SnSc2O2 [I4/mmm], (100) surface, film thickness 5.3 Å
functional: SG4
surface energy γ: 1.01 J/m²

Pd6PtMo2 [C2/m], (100) surface, film thickness 11.0 Å
functional: r²SCAN
surface energy γ: 1.87 J/m²

silver trifluoride [Pnma], (001) surface, film thickness 8.4 Å
functional: SOGGA
remark: doubtful: it includes the strain energy of another functional's geometry
surface energy γ: 0.39 J/m²

HgGeSe [Pmn2_1], (110) surface, film thickness 16.6 Å
functional: PBEsol
surface energy γ: 0.25 J/m²

Bi5Se8 [F-43m], (001) surface, film thickness 11.9 Å
functional: PBEsol
surface energy γ: 0.17 J/m²

manganese ditelluride [Pa-3], (001) surface, film thickness 12.6 Å
functional: SevenNet-l3i5 (machine-learned potential)
surface energy γ: 0.30 J/m²

Co2RhSc3 [P4/mmm], (101) surface, film thickness 5.9 Å
functional: HSE06
remark: doubtful: it includes the strain energy of another functional's geometry
surface energy γ: 2.12 J/m²

Ti2TaMo2 [R-3m], (0001) surface, 4.6 Å film
functional: EAM (force field)
surface energy γ: 1.80 J/m²

Cr3W2V [P4/mmm], (110) surface, film thickness 8.4 Å
functional: MACE-MPA-0 (machine-learned potential)
surface energy γ: 2.93 J/m²

FeGdC2 [Amm2], (010) surface, film thickness 13.5 Å
functional: MACE-MPA-0 (machine-learned potential)
surface energy γ: 2.35 J/m²

Pt3Fe2 [Fdd2], (100) surface, film thickness 4.6 Å
functional: PBEsol
surface energy γ: 1.81 J/m²

AlCuFeTi [F-43m], (110) surface, film thickness 16.6 Å
functional: r²SCAN
remark: doubtful: it includes the strain energy of another functional's geometry
surface energy γ: 2.07 J/m²

Ag2Pt3 [R-3m], (10-11) surface, film thickness 7.2 Å
functional: r²SCAN
surface energy γ: 1.67 J/m²

CdC4N2H4Cl2 [C2/m], (100) surface, film thickness 11.5 Å
functional: PBEsol
surface energy γ: 0.06 J/m²

strontium stannate [Cmcm], (110) surface, film thickness 6.1 Å
functional: rigid-ion Morse (force field)
surface energy γ: 1.50 J/m²

BiZr8 [I4/mmm], (001) surface, film thickness 8.4 Å
functional: r2SCAN+SOC
remark: doubtful: it includes the strain energy of another functional's geometry
surface energy γ: 1.52 J/m²